formula  space group  functional  result
C12H8Br2FeN4  Pnnm  r2SCAN+rVV10  Bader partial charge averaged over Fe sites 1.31 e; Bader partial charge averaged over C sites 0.36 e; Bader partial charge averaged over N sites -1.30 e; Bader partial charge averaged over H sites 0.11 e; Bader partial charge averaged over Br sites -0.64 e
RbAcCr2O8  P-3m1, No. 164  DFT (r2SCAN)  Bader partial charge averaged over Rb sites 0.91 e; Bader partial charge averaged over Cr sites 2.21 e; Bader partial charge averaged over Ac sites 2.43 e; Bader partial charge averaged over O sites -0.97 e
CsGaAl2I8  R-3, No. 148  r2SCAN+rVV10  Bader partial charge averaged over Cs sites 0.85 e; Bader partial charge averaged over Ga sites 0.59 e; Bader partial charge averaged over Al sites 2.19 e; Bader partial charge averaged over I sites -0.73 e
Rh2NiAl  P4/mmm, No. 123  DFT (r2SCAN)  Bader partial charge averaged over Rh sites -1.14 e; Bader partial charge averaged over Ni sites 0.22 e; Bader partial charge averaged over Al sites 2.07 e
K2CuBr2Cl2  Fmmm, No. 69  r2SCAN+U+rVV10  Bader partial charge averaged over K sites 0.85 e; Bader partial charge averaged over Cu sites 0.86 e; Bader partial charge averaged over Br sites -0.61 e; Bader partial charge averaged over Cl sites -0.67 e
Hg2In2ClF  Pmc2_1, No. 26  r2SCAN+rVV10  Bader partial charge averaged over Hg sites -0.11 e; Bader partial charge averaged over In sites 0.89 e; Bader partial charge averaged over Cl sites -0.72 e; Bader partial charge averaged over F sites -0.82 e
YSc2Cu  Pnma, No. 62  DFT (r2SCAN)  Bader partial charge averaged over Y sites 1.17 e; Bader partial charge averaged over Sc sites 0.71 e; Bader partial charge averaged over Cu sites -2.58 e
Ta2NbMoB4  Amm2, No. 38  DFT (r2SCAN)  Bader partial charge averaged over Ta sites 1.25 e; Bader partial charge averaged over Nb sites 1.09 e; Bader partial charge averaged over Mo sites 0.53 e; Bader partial charge averaged over B sites -1.03 e